Calculated properties

With TASK on r2SCAN+rVV10 geometries, we obtain for (111)-oriented polar orthorhombic ZrO<sub>2</sub> (space group Pca2_1) between short-circuited (0001)-oriented ruthenium electrodes (8-cation-layer monodomain film, sharp interfaces, hcp Ru electrodes strained to the film lattice, P referenced to cubic fluorite) (remark: the same calculation in r2SCAN+rVV10 missed its lab check; includes any change in the interface's bonding) a change in the electron barrier on polarization switching (pointing away from the electrode minus toward it) of -0.28 eV. Calculations on a shorted capacitor of wurtzite ZnO (0001) between N-ended HfN(111) electrodes (8 cation planes thick, rock-salt HfN strained to fit the film, abrupt single-domain model) with PBEsol on r2SCAN+rVV10 geometries (remark: the same calculation in r2SCAN+rVV10 missed its lab check; an electrode reconstructed; sensitive to the k-mesh; carriers spilled into the film in r2SCAN+rVV10, so barriers and fields reflect a pinned band edge, not the interface; includes any change in the interface's bonding) yield a change in the electron barrier on polarization switching (pointing away from the electrode minus toward it) of -0.83 eV.